Computed values

zinc-blende magnesium selenide [F-43m, #216], Se-site I, x_I = 12.5% by MS2 -> calculated max. energy gap near EF 1.825 eV, calculated HOMO-LUMO energy gap ΔEHL 0.025 eV [lab value: undoped MgSe (zincblende, F-43m): band gap = 4.0 eV]
InTe [P-6m2], neutral Te vacancy (site 1 of 2), 32-atom cell, Te-rich by PBEsol+D3(BJ) (remark: doubtful: it includes the strain energy of another functional's geometry) -> energy of formation 2.52 eV
AlIr intermetallic [R-3m, #166] by DFT (LDA) -> volume 13.8 Å^3/atom
Rh2CdPb2Ge [Fmm2] by DFT-PBE -> average distance between Ge and its 15 nearest neighbours 3.293 angstrom
VGe2As [R3m] by PET-OMAD-S (machine-learned potential) (remark: doubtful: it includes the strain energy of another functional's geometry) -> formation energy per atom 0.09 eV atom⁻¹
magnesium cadmium zinc oxide MgCd2Zn3O6 [C2, #5], neutral interstitial Cd, relative to the pure elements, supercell of 36 atoms by DFT-PBE -> energy of formation 2.54 eV
AlAs (aluminum arsenide) by DFT-PBE -> calculated max. energy gap near EF 1.452 eV, calculated HOMO-LUMO energy gap ΔEHL 1.452 eV [lab value: band gap = 2.16 eV (298 K)]
iron cobalt nickel boride FeCoNi4B6 [Cm, #8] by DFT-r2SCAN -> near-Fermi-level density of states (DOS, window half-width ≈ 0.4 eV) 0.347 states/eV per atom, near-EF spin polarization -2.39 %, largest atomic spin magnetic moment 1.465 μ_B
SiSn [Pmma], (001) surface, 12.1 Å film, hydrogen-capped by DFT-PBEsol -> ionization potential 4.37 eV
monoclinic hafnia, neutral Cu interstitial, 24-atom supercell by DFT-PBEsol -> net magnetic moment of the simulation cell (spin only) 1 μ_B, largest atomic spin magnetic moment 0.183 μ_B
Al3Ga2P3As2 [Cm] by DFT-r2SCAN (remark: doubtful: it includes the strain energy of another functional's geometry) -> formation energy per atom -0.61 eV atom⁻¹
Na3AsS4 (sodium thioarsenate) [P-421c, #114], (001) slab, thickness t = 14.4 Å by DFT-PBE -> average nearest-neighbor distance 2.457 angstrom, separation of the film's two opposite outermost atomic planes 13.50 angstrom, smallest interatomic separation 2.192 angstrom